BiPtSbO₆ [P3̄1c, No. 163]; r2SCAN; average Bi vibrational frequency ω_av 94 cm^-1; average Pt vibrational frequency ω_av 199 cm^-1; average Sb vibrational frequency ω_av 234 cm^-1; average O vibrational frequency ω_av 450 cm^-1
FeTiSbO₆ [P4₂nm, No. 102]; r2SCAN+U; average Fe vibrational frequency ω_av 242 cm^-1; average Ti vibrational frequency ω_av 297 cm^-1; average Sb vibrational frequency ω_av 234 cm^-1; average O vibrational frequency ω_av 459 cm^-1
orthorhombic antimony selenide [Pnma, No. 62]; r2SCAN+rVV10; average Sb vibrational frequency ω_av 99 cm^-1; average Se vibrational frequency ω_av 127 cm^-1
Cs2CoCl4 [Pnma]; r2SCAN+U+rVV10; average Cs vibrational frequency ω_av 53 cm^-1; average Co vibrational frequency ω_av 184 cm^-1; average Cl vibrational frequency ω_av 143 cm^-1
Sb2O5 [C2/c]; r2SCAN; average Sb vibrational frequency ω_av 233 cm^-1; average O vibrational frequency ω_av 474 cm^-1
Ca2MoF8 [C2/m]; r2SCAN+U; average Ca vibrational frequency ω_av 234 cm^-1; average Mo vibrational frequency ω_av 244 cm^-1; average F vibrational frequency ω_av 305 cm^-1
Tb3ONSe2 [C2/m]; r2SCAN; average Tb vibrational frequency ω_av 129 cm^-1; average O vibrational frequency ω_av 406 cm^-1; average N vibrational frequency ω_av 483 cm^-1; average Se vibrational frequency ω_av 141 cm^-1
Sr₃GaRhO₆ [R3̄c, No. 167]; r2SCAN; average Sr vibrational frequency ω_av 148 cm^-1; average Ga vibrational frequency ω_av 203 cm^-1; average Rh vibrational frequency ω_av 269 cm^-1; average O vibrational frequency ω_av 395 cm^-1